Calculations on SiOH_ads on ruthenium (101̄1) with RPBE//rev-vdW-DF2 (remark: the same calculation in rev-vdW-DF2 missed its lab check) yield a formation energy relative to H₂O(g), SiH₄(g) and H₂(g) of -2.67 eV. Calculations on butyltrihydroxysilane adsorbed on bare W(110) (1.13 nm² cell) with transition-state theory on r2SCAN+rVV10 (remark: the adsorbed molecule has a nearly broken bond) yield an Arrhenius E_des for intact molecular desorption at 250 °C of 2.16 eV, a log10 of the pre-exponential factor for molecular desorption in s⁻¹ at 250 °C of 20.8, a log10[k_des,mol (s⁻¹)] at 150 °C of -4.9, a log10[k_des,mol (s⁻¹)] at 250 °C of 0.0, a log10[k_des,mol (s⁻¹)] at 350 °C of 3.4 and a log10[k_des,mol (s⁻¹)] at 450 °C of 5.7.